DFT results

According to DD-PBE0, interstitial H in amorphous In-Ga-Zn-O with an In:Ga:Zn atomic ratio of 2:2:1 (Fermi level at the conduction band minimum, against ½H2) (remark: a learned potential made the glass; not checked against measurements) has a SD over samples of the formation energy at the ground-state site, q = +1 of 0.18 eV and a sample-to-sample standard deviation of the defect formation energy at the lowest-energy site (q = -1, only hydride configurations counted at q = -1) of 0.25 eV.
According to HSE06 (relaxed in HSE06), V_O in a-In-Ga-Zn-O (In:Ga:Zn = 5:1:6) (Fermi level at the conduction band minimum, against ½O2) (remark: a learned potential made the glass; not checked against measurements) has a SD over samples of the formation energy at the ground-state site, q = +2 of 0.35 eV and a SD over samples of the formation energy at the ground-state site, q = 0 of 0.20 eV.
At the HISS level, H at an interstitial site in low-density amorphous InGaZnO4, ρ = 4.75 g cm⁻³ (Fermi level at the conduction band minimum, against ½H2) (remark: a learned potential made the glass; not checked against measurements) shows a SD over samples of the formation energy at the ground-state site, q = +1 of 0.17 eV and a sample-to-sample standard deviation of the defect formation energy at the lowest-energy site (q = -1, only hydride configurations counted at q = -1) of 0.15 eV.
At the HSE06 (relaxed in HSE06) level, interstitial H in amorphous In-Ga-Zn oxide (In:Ga:Zn = 5:1:3) (Fermi level at the conduction band minimum, against ½H2) (remark: a learned potential made the glass; not checked against measurements) shows a SD over samples of the formation energy at the ground-state site, q = +1 of 0.14 eV and a sample-to-sample standard deviation of the defect formation energy at the lowest-energy site (q = -1, only hydride configurations counted at q = -1) of 0.33 eV.
At the HSE06 (relaxed in HSE06) level, H_i in a-In-Zn-O (In:Zn = 1:2) (Fermi level at the conduction band minimum, against ½H2) (remark: a learned potential made the glass; not checked against measurements) shows a SD over samples of the formation energy at the ground-state site, q = +1 of 0.13 eV and a sample-to-sample standard deviation of the defect formation energy at the lowest-energy site (q = -1, only hydride configurations counted at q = -1) of 0.13 eV.